DFT results

crystal & symmetry & system & functional & remark & result \\
\hline
Co$_5$Al$_3$ & I4/mmm, No. 139 & - & r2SCAN & - & E$_f$ -0.4 eV/atom \\
Ba$_3$GeO & Imma, No. 74 & - & r2SCAN+rVV10 & - & net magnetization 0.0 Bohr magnetons per atom \\
BSe & R$\bar{3}$m, No. 166 & - & r2SCAN+rVV10 & - & E$_f$ -0.2 eV/atom \\
LiTl11Pa4F32 & Amm2 & (111) surface & r2SCAN & - & surface energy γ 0.2 J/m² \\
HgGaF5 & C2/c & (10-2) surface & r2SCAN+rVV10 & - & surface energy γ 0.6 J/m² \\
NaZr$_6$C$_2$ & R$\bar{3}$m, No. 166 & - & r2SCAN & the magnetic order is undecided & maximum local magnetic moment 0.13 μ_B; magnitude of the spin polarization at the Fermi level 10 % \\
Cu$_5$O$_4$Cl & P2$_1$/m, No. 11 & - & r2SCAN+U+rVV10 & - & E$_f$ -0.7 eV/atom \\
KMnW2O8 & P-1 & - & r2SCAN+U & - & atomic volume 13 Å3/atom \\